First-principles data

| formula | space group | system | method | remark | residual resistivity [μΩ cm] | residual resistivity per defect concentration [μΩ cm per % of sites] |
|---|---|---|---|---|---|---|
| iridium (Ir) | Fm-3m | randomly distributed substitutional Ta on Ir sites, defect-to-lattice-site ratio 12.0:100, frozen ions, orientationally averaged | PBEsol + Kubo-Greenwood | spin-orbit coupling, which is left out, would probably raise it | 38.0 | 3.2 |